{"formula": "orthorhombic trichromium dicarbide", "xc": "r2SCAN", "44 component of the elastic stiffness tensor in Voigt notation [GPa]": 206, "55 component of the elastic stiffness tensor in Voigt notation [GPa]": 134, "66 component of the elastic stiffness tensor in Voigt notation [GPa]": 219}